Computed values

Compound & Method & Remark & Log10 of the forward rate constant in s⁻¹ (200 °C, per site at unit coverages) & Log10 of the forward rate constant in s⁻¹ (300 °C, per site at unit coverages) & Log10 of the forward rate constant in s⁻¹ (400 °C, per site at unit coverages) & Log10 of the backward rate constant in s⁻¹ (300 °C, per site at unit coverages) \\
\hline
reaction Ni(CH2CHCH2)* + H* → Ni* + CH3CHCH2* on Ni/Si-terminated NiSi(010) (axes b < a < c) & harmonic transition-state theory on optB88-vdW//rev-vdW-DF2 & the same calculation in rev-vdW-DF2 missed its lab check on barriers & 2.3 & 4.2 & 5.5 & 2.7 \\